Computed values

Cd₄S₃ in R3̄m, no. 166 / DFT (r2SCAN) / ΔEf -0.54 eV per atom
CdHfO3 in R3, R3 order with 88% unlike pairs / DFT (LDA) (remark: doubtful: it includes the strain energy of another functional's geometry) / ΔEf -2.97 eV per atom
ordered Mo₀.₂₅W₀.₇₅Te₂ in P1̄, no. 2 / rVV10 / ΔEf -0.05 eV per atom
Fe₂Ir₅ in Immm, no. 71 / hybrid DFT (HSE06) (remark: not the ground state; doubtful: it includes the strain energy of another functional's geometry) / ΔEf -0.07 eV per atom
S₆Te₂VW₃ in Imm2, no. 44 / rev-vdW-DF2 (remark: doubtful: it includes the strain energy of another functional's geometry) / ΔEf -0.77 eV per atom
B₂Mn₂Y in I4/mmm, no. 139 / DFT (r2SCAN) (remark: doubtful) / ΔEf -0.39 eV per atom
Ga₄SiSr₂Zn₃ in P4̄m2, no. 115 / PET-MAD-S 1.6 (machine-learned potential) / ΔEf -0.39 eV per atom
FeNi₃Y₄ in I4/mmm, no. 139 / DFT (r2SCAN) / ΔEf -0.11 eV per atom
ordered Na₀.₇₅Li₀.₂₅S in Amm2, no. 38 / hybrid DFT (HSE06) / ΔEf -0.87 eV per atom
CaHf₃O₉Pb₂ in Cmmm, no. 65 / MACE-MPA-0 (machine-learned potential) / ΔEf -2.94 eV per atom
Cu₄PtRh₃ in P2/m, no. 10 / r²SCAN-L (remark: doubtful: it includes the strain energy of another functional's geometry) / ΔEf 0.01 eV per atom
Ag4Ba2SrCaBi4 in C2/m / DFT (PBEsol) / ΔEf -0.64 eV per atom
Cu4Ag in I4/m / SOGGA / ΔEf 0.07 eV per atom
Lu3GaO in Pm-3m / DFT (r2SCAN) / ΔEf -1.44 eV per atom
Li2MgHgF6 in P4/mmm / r²SCAN+D3(BJ) / ΔEf -2.50 eV per atom
Mo₅TaW₂ in P4₂/mmc, no. 131 / MS1 / ΔEf -0.08 eV per atom